{"compound": "O(ads) on Mo(321) predosed with I to 6.3 atoms per nm²", "system": "1.11 nm² surface supercell", "method": "rev-vdW-DF2", "remark": "this method missed its lab check on clean surfaces", "E_form using H2O gas and H2 gas as references [eV]": -1.39, "ΔE_ads relative to the clean surface (positive = weaker adsorption) [eV]": 0.43}
{"compound": "fluorinated wz-ZnO(10-10) (11.9 F/nm²) with adsorbed SF6", "system": "molecular adsorbate, areal density 0.75 nm⁻²", "method": "r2SCAN+rVV10", "remark": "not checked against measurements; the surface is metastable, as it has a lower form", "adsorption energy E_ads (negative = exothermic) [eV]": -0.37}
{"compound": "α-cristobalite SiO2(101) with 4.9 single silanols per nm²", "system": "band of the antisymmetric deformation of CH3 bonded to Si (6 modes per cell) at the reacting site before the step O-SiMe3* + HfCl4 → O-HfCl3* + SiMe3Cl (earlier: SiMe3(NMe2) binds at O-H and loses NMe2 as HNMe2), 1.6 nm² cell", "method": "PBEsol", "remark": "not checked against measurements", "IR band intensity per simulation cell (electric field along the surface normal) [km/mol]": 11}
{"compound": "rutile (titania)", "system": "Os_Ti, N↑ − N↓ equivalent to 2 μB at q = 0 and 1 μB at q = -1", "method": "DD-r2SCAN", "remark": "depends on the cell's size; such values missed their lab check", "Franck–Condon shift d_FC in charge state 0, from the geometry of charge state -1 [eV]": 0.64, "Huang–Rhys factor for lattice relaxation after the charge-state change -1 → 0, evaluated in charge state 0": 18, "effective vibrational quantum ħΩ at charge 0 along the generalized coordinate Q between charge states 0 and -1 [meV]": 25, "Franck–Condon shift d_FC in charge state -1, from the geometry of charge state 0 [eV]": 0.56, "Huang–Rhys factor for lattice relaxation after the charge-state change 0 → -1, evaluated in charge state -1": 16, "effective vibrational quantum ħΩ at charge -1 along the generalized coordinate Q between charge states 0 and -1 [meV]": 24}
{"compound": "near-interfacial O_i defect in the a-HfO2/single-layer WS2 heterostructure", "system": "3.7 Å from interface 2 in a-HfO2, bonded to 2 Hf for q = 0 and to 4 Hf for q = -2", "method": "HSE06+D3(BJ)", "remark": "one site in one model; includes a wider rearrangement of the stack; the defect moves or rebonds away from this site; its depth differs with its charge; this method missed its lab check", "U_eff (q = -1) [eV]": -1.37}
{"compound": "diamond cubic Si", "space_group": "Fd-3m", "system": "In on Si's site next to interstitial Cr, charge +1, spin 2, about Cs symmetry, nucleus: Cr with 9 Si at 2.52 to 2.85 Å and 1 In at 2.61 Å, part of the defect and with the most spin", "method": "DD-PBE0 on HSE06 geometries", "Voronoi atomic spin population ρ [electrons]": 3.505}
{"compound": "indium gallium oxide (amorphous, 1 In per 1 Ga)", "system": "Ga atom (bonded to 5 O; 3.75 Å from the defect) at interstitial H (charge +1; as a hydroxyl; nearest metals In at 2.5 Å, Ga at 2.5 Å, Ga at 2.7 Å, Ga at 3.1 Å and Ga at 3.1 Å)", "method": "r2SCAN", "remark": "such values missed their lab check; a learned potential made the glass; includes a lasting rearrangement of the glass", "C_Q(⁷¹Ga) [MHz]": 21.2, "quadrupolar asymmetry parameter η_Q": 0.64}
{"compound": "Ir(MeCp)(chd) adsorbed on Ir(211) precovered with 5.5 H per nm²", "system": "1.82 nm² cell, chd: 1,3-cyclohexadiene", "method": "rev-vdW-DF2", "remark": "this method missed its lab check on clean surfaces; an adsorbate's ring lies on the surface, and has nearly left its metal; an adsorbed state may be short-lived", "ΔE_ads relative to the clean surface (positive = weaker adsorption) [eV]": 1.34}
{"compound": "initially clean Nb(110) after adsorption of 6.5 N atoms per nm²", "system": "surface unit cell of 0.92 nm²", "method": "r2SCAN+rVV10", "remark": "a rebuilt layer, which a real surface needn't reach", "pre-modification mean Bader charge of surface Nb that becomes bonded to 2 added N [e]": -0.10, "average Bader charge on surface Nb atoms with 2 added N, after surface modification [e]": 0.69, "mean d(Nb–Nb) of intact back bonds, pre-modification, surface Nb receiving 2 added N [Å]": 2.826, "average length of the unbroken Nb–Nb back bonds after surface modification, for surface Nb atoms with 2 added N attached [Å]": 2.884}
{"compound": "gallium zinc oxide (amorphous, 1 Ga per 1 Zn)", "system": "O atom (of a hydroxyl; neighbours Ga at 1.86 Å (which has 4 O), Zn at 2.02 Å (4 O); H at 0.986 Å; 0.99 Å from the defect) at interstitial H (charge +1; as a hydroxyl; nearest metals Ga at 2.3 Å, Ga at 2.3 Å, Zn at 2.4 Å, Ga at 2.7 Å and Zn at 3.0 Å)", "method": "r2SCAN with a full core hole", "remark": "such values missed their lab check; a learned potential made the glass; includes a lasting rearrangement of the glass", "O K-edge XAS onset shift vs. the same atom in the defect-free structure [eV]": 1.12, "O K-edge XANES centroid shift (same atom, with defect minus without) [eV]": 0.84}
{"compound": "amorphous Ga2O3", "system": "H on metal at interstitial H (charge -1)", "method": "LAK on r2SCAN geometries", "remark": "such values missed their lab check, which had only other elements; a learned potential made the glass; some sites aren't minima in HSE06; some sites include a lasting rearrangement of the glass; most sites probably have a lower form", "avg. absolute ²H QCC (C_Q, 33 sites) [MHz]": 0.080, "minimum magnitude of the ²H quadrupolar coupling constant C_Q over 33 sites [MHz]": 0.044, "highest absolute value of C_Q(²H) across 33 sites [MHz]": 0.109, "1σ scatter of absolute ²H C_Q values over 33 sites [MHz]": 0.016, "average absolute quadrupolar coupling constant C_Q of H-2, 17 sites bonded to 1 Ga [MHz]": 0.084, "average absolute quadrupolar coupling constant C_Q of H-2, 16 sites bonded to 2 Ga [MHz]": 0.075}
{"compound": "gallium zinc oxide (amorphous, 5 Ga per 1 Zn)", "system": "O atom (neighbours Ga at 1.79 Å (which has 3 O), Ga at 1.92 Å (5 O), Ga at 2.02 Å (5 O); 3.16 Å from the defect) at an O vacancy with one H 2.2 Å away (charge 0; as H on metal; the missing O was bonded to 2 Ga and 1 Zn; the metals nearest to the vacant site are Ga at 1.8 Å, Ga at 2.0 Å, Zn at 2.4 Å, Ga at 3.1 Å and Ga at 3.1 Å)", "method": "r2SCAN", "remark": "a learned potential made the glass; this form is never the stable one in HSE06", "s contribution to the local spin moment in the PAW sphere [electrons]": 0.004, "α minus β p-electron population in the atom's PAW sphere [electrons]": 0.084}
{"compound": "perovskite BaZrO3 with 2 substitutional Sc_Zr and 1 V_O in 8 formula units", "system": "stress-free P4/mmm structure, most stable ordering found, pseudocubic frame with a ≤ b ≤ c", "method": "PBEsol on r2SCAN+rVV10 geometries", "remark": "this method missed its lab check; its symmetry isn't settled", "optical dielectric constant along the a axis": 4.84, "ε_∞ (E ∥ b)": 4.84, "optical dielectric constant along the c axis": 4.81}
{"compound": "gaseous Ga(GeH2F)F2", "method": "ωB97X-D3(BJ)", "molecular dipole moment [D]": 3.05}
{"compound": "interstitial H atom in the vicinity of the a-Y2O3/a-SiO2 interface", "system": "z = 3.7 Å into a-Y2O3 (z = 0 at interface 1), nearest bonded atoms 1 O at q = +1 and 3 Y at q = -1", "method": "HSE06", "remark": "one site in one model; the H stays a proton, with its electrons on the stack's own atoms; this method missed its lab check", "isotropic 89Y hyperfine splitting constant of the atom bearing the most spin density, in the 0 charge state [MHz]": -100.7}
{"compound": "amorphous In-Ga-Zn-O (In:Ga:Zn = 1:3:6)", "system": "Zn atom (bonded to 4 O; 3.81 Å from the defect) at an O vacancy (charge +2; the missing O was bonded to 1 Ga and 3 Zn; nearest metals Zn at 2.3 Å, Zn at 2.5 Å, Zn at 2.6 Å, Ga at 2.8 Å and Zn at 3.2 Å)", "method": "r2SCAN", "remark": "such values missed their lab check; a learned potential made the glass; includes a lasting rearrangement of the glass", "nuclear quadrupole coupling constant C_Q of ⁶⁷Zn [MHz]": -23.6, "quadrupolar asymmetry parameter η_Q": 0.39}
{"compound": "Al(N(CH3)2)3 adsorbed on Al/Cu-terminated θ-CuAl2(101)", "method": "detailed balance with unit sticking on RPBE//rev-vdW-DF2", "remark": "the same calculation in rev-vdW-DF2 missed its lab check on binding energies", "desorption rate constant at 200 °C, log10(k/s⁻¹)": 12.1, "desorption rate constant at 300 °C, log10(k/s⁻¹)": 13.2, "desorption rate constant at 400 °C, log10(k/s⁻¹)": 14.0}
{"compound": "V_O with added N near the a-HfO2/a-InGa3Zn2O8 interface", "system": "depth in a-HfO2 = 0.1 Å, relative to interface 2", "method": "r2SCAN", "remark": "one site in one model; a metastable level in HSE06; the glass itself may hold the carrier; the defect moves or rebonds away from this site; includes a wider rearrangement of the stack; the same calculation in HSE06 missed its lab check", "trap energy E_T − E_V for the +3/+2 transition, with respect to the a-InGa3Zn2O8 valence band [eV]": 1.14}
{"compound": "oxidation by aqueous H2O2 of the Si–Si bond in silicon modeled as a Si(SiH3)2(OH)–SiH3 cluster", "system": "4 additional explicit water molecules, 1 M etchant, stepwise oxidation", "method": "ωB97M-V/C-PCM//B3LYP-D4", "remark": "this method missed its lab check; in ωB97M-V/SMD it lies below a neighboring minimum, so is no barrier from that side", "Gibbs free energy of the first transition state (Si-O bond formation and H transfer) relative to the separated reactants at 25 °C [kJ mol⁻¹]": 78.1}
{"compound": "bare Ag(111)", "system": "ordered monolayer of the amine C8H19N (R-NH2 → RNH2*, R = octyl), 4.63 molecules per nm², 1 per cell", "method": "optB88-vdW on rev-vdW-DF2 geometries", "remark": "not checked against measurements", "reaction energy per molecule relative to the uncoated surface and gas-phase molecules (negative = favorable) [eV]": -1.34}
{"compound": "tungsten (W)", "space_group": "Im-3m", "system": "S randomly substituted for W, concentration of 12.0 per 100 host sites, no thermal vibrations, isotropic average", "method": "LDA + Kubo-Greenwood on PBEsol geometries", "remark": "spin-orbit coupling, which is left out, would probably raise it; not fully relaxed", "ρ_res [μΩ·cm]": 101, "residual electrical resistivity normalized by defect concentration [μΩ cm per % of sites]": 8.4}
{"compound": "amorphous In-Ga-Zn-O (In:Ga:Zn = 3:2:1)", "system": "O atom (bonded to 2 Ga and 1 Zn at 1.82 to 1.96 Å), non-defective cell, melt-quench realization 6", "method": "r2SCAN with semicore states", "remark": "such values missed their lab check; a learned potential made the glass", "¹⁷O NMR quadrupolar coupling parameter C_Q [MHz]": 4.92}
{"compound": "the reactant complex of the gas-phase protolysis Ta(CH3)3Cl2 + HI → Ta(CH3)3ClI + HCl", "system": "singlet", "method": "ωB97X-D3(BJ)", "separation of the hydrogen and chlorine atoms between which the reaction forms a bond [Å]": 2.73, "H-Cl MBO (bond formed on reaction)": 0.00}
{"compound": "zinc-blende ZnS", "space_group": "F-43m", "system": "v_S, N↑ − N↓ equivalent to 0 μB at q = +2 and 1 μB at q = +1", "method": "DD-r2SCAN", "remark": "one charge is never the lowest (negative U); such values missed their lab check", "Franck–Condon shift d_FC in charge state +2, from the geometry of charge state +1 [eV]": 1.10, "Huang–Rhys factor for lattice relaxation after the charge-state change +1 → +2, evaluated in charge state +2": 84, "effective vibrational quantum ħΩ at charge +2 along the generalized coordinate Q between charge states +2 and +1 [meV]": 12, "Franck–Condon shift d_FC in charge state +1, from the geometry of charge state +2 [eV]": 0.94, "Huang–Rhys factor for lattice relaxation after the charge-state change +2 → +1, evaluated in charge state +1": 70, "effective vibrational quantum ħΩ at charge +1 along the generalized coordinate Q between charge states +2 and +1 [meV]": 13}